Simulation summary

HSE06 hybrid DFT gives ordered Hf₀.₅Zr₀.₅CoPtZn (space group #115) (remark: doubtful: it includes the strain energy of another functional's geometry) a ΔHf of -0.77 eV/atom.
r²SCAN+rVV10 predicts that La₂HfRh₄Ge₃ (lanthanum hafnium rhodium germanide) (space group #115) (remark: doubtful: it includes the strain energy of another functional's geometry) has a ΔHf of -0.97 eV/atom.
HSE06 hybrid DFT predicts that Na₃ClBr₂ (space group #164) has a ΔHf of -1.81 eV/atom.
HSE06 hybrid DFT gives CoRh₂Te₂Se₂ (space group #74) (remark: doubtful: it includes the strain energy of another functional's geometry) a ΔHf of -0.34 eV/atom.
r2SCAN meta-GGA predicts that ordered In₀.₅Al₀.₅Te (space group #122) has a ΔHf of -0.39 eV/atom.
r²SCAN+rVV10 predicts that TaVB₄ (tantalum vanadium boride) (space group #51) has a ΔHf of -0.72 eV/atom.
DFT (PBEsol) gives ordered Cs₂AgAs₀.₅Sb₀.₅ (space group #38) a ΔHf of -0.38 eV/atom.
PET-OMat-S (machine-learned potential) gives Au3NiSn3 (space group R-3) a ΔHf of -0.07 eV/atom.
PET-OMat-S (machine-learned potential) predicts that Hf₂NiSi₂ (hafnium nickel silicide) (space group #12) has a ΔHf of -0.87 eV/atom.
r2SCAN meta-GGA predicts that MgCdZnSnS₄ (space group #82) has a ΔHf of -0.85 eV/atom.
r²SCAN+D4 gives C₂₆H₁₆S₂ (space group #13) a ΔHf of -0.02 eV/atom.
vdW-DF-cx gives RbTe₃ (rubidium telluride) (space group #12) (remark: doubtful: it includes the strain energy of another functional's geometry) a ΔHf of -0.40 eV/atom.
r2SCAN meta-GGA gives Tl₂SnF₆ (thallium tin fluoride) (space group #225) a ΔHf of -2.43 eV/atom.
HSE06 hybrid DFT gives intermetallic Rh₄Zn₃Bi (space group #139) (remark: doubtful: it includes the strain energy of another functional's geometry) a ΔHf of -0.51 eV/atom.
HSE06+D3(BJ) predicts that C₂₁H₁₂OS₂ (space group #13) has a ΔHf of 0.01 eV/atom.
HSE06 hybrid DFT gives intermetallic LiVIrAl (space group #216) a ΔHf of -0.74 eV/atom.